DFT results

CuMnS2 (R-3m) was studied in DFT-PBEsol (remark: not the ground state), where its magnetic moment equals 1.00 μB/atom. Within DFT (LDA), ordered In0.75Al0.25N (Pm) is found to have a theoretical smallest direct gap of 0.462 eV. Within revPBE, WMoO6 (P4/mmm) is found to have a formation energy of -1.96 eV/atom. BiTeI (P63mc) was studied in PBE+D3(BJ), where its lowest optical phonon at the zone centre (negative if imaginary) equals 18.95 cm⁻¹.